First-principles data

orthorhombic FeSr₂BaO₅ [Immm, No. 71], (010) facet, 8.8 Å thick film by SevenNet-l3i5 (machine-learned potential) -> surface energy 1.27 J/m²
hexagonal Co₆ZrSi₆ [P6/mmm, No. 191], (10-11) facet, 11.0 Å thick film by r2SCAN (remark: doubtful: it includes the strain energy of another functional's geometry) -> surface energy 2.18 J/m²
AgInSn2 [P4/mmm], (110) surface, 4.7 Å film by r2SCAN -> surface energy 0.45 J/m²
orthorhombic CrW₃B₄ [Imm2, No. 44], (100) facet, 7.7 Å thick film by PBEsol -> surface energy 4.07 J/m²
Ti2BN [Cmcm], (100) surface, 7.8 Å film by LDA (remark: doubtful: it includes the strain energy of another functional's geometry) -> surface energy 3.36 J/m²
orthorhombic CuSc₃ [Immm, No. 71], (010) facet, 4.8 Å thick film by HISS (remark: doubtful: it includes the strain energy of another functional's geometry) -> surface energy 1.22 J/m²
orthorhombic TaTi₂Si₆ [C222, No. 21], (001) facet, 13.1 Å thick film by optB86b-vdW (remark: doubtful: it includes the strain energy of another functional's geometry) -> surface energy 2.25 J/m²
orthorhombic RuMo₂V₃ [Cmmm, No. 65], (010) facet, 19.2 Å thick film by PET-MAD-S 1.6 (machine-learned potential) -> surface energy 2.85 J/m²